DFT results

| crystal | system | method | remark | site-averaged energy over all O sites above the lowest-energy form found, q = +1 [eV] | energy standard deviation across all O sites, charge +1 [eV] |
|---|---|---|---|---|---|
| interstitial H atom in amorphous InGaSnZnO of composition In:Ga:Sn:Zn = 2:1:1:2 | 145-atom sample no. 6 | r2SCAN | a learned potential made the glass; not checked against measurements | 1.09 | 0.39 |